Computed values

With PBEsol, we obtain for the band of the Si-H stretch of SiH bonded to three Si (one mode per cell) at the reacting site after the step NH3(g) → NH2* + H* (at the two atoms of one dimer (bare Si and bare Si)) on bare Si(001) slab with the (2×1) reconstruction (supercell cross-section 2.4 nm²) (remark: not checked against measurements; the product may have lower forms) an infrared intensity per cell for polarization perpendicular to the surface of 13 km/mol. Calculations on the band of the bend of CH bonded to two C and Hf (mixed with the C-C stretch of CH bonded to two C and Hf; the highest in wavenumber of 6 such; 2 modes per cell) at the reacting site after the step O-H* + HfCp(NMe2)3 → O-Hf(C5H5)(NMe2)2* + HNMe2 on OH-terminated α-cristobalite SiO2(101) with 4.9 single Si-OH groups per nm² (supercell cross-section 1.6 nm²) with PBEsol (remark: not checked against measurements; the product may have lower forms; rough, from few k-points) yield a total in-plane IR intensity per cell (both components added) of 5.0 km/mol. With r2SCAN+rVV10, we obtain for the band of the antisymmetric N-H stretch of hydrogen-bonded NH2 bonded to Si (one mode per cell) at the reacting site before the step N-MoF5* + NH3 → N-MoF4(NH2)* + HF (earlier: MoF6 binds at N-H and loses F as HF; one surface proton had also moved) on β-Si3N4(0001) with 6.0 NH2 and 6.0 NH per nm² (1.5 nm² cell) (remark: not checked against measurements) an infrared intensity per cell for polarization perpendicular to the surface of 11 km/mol.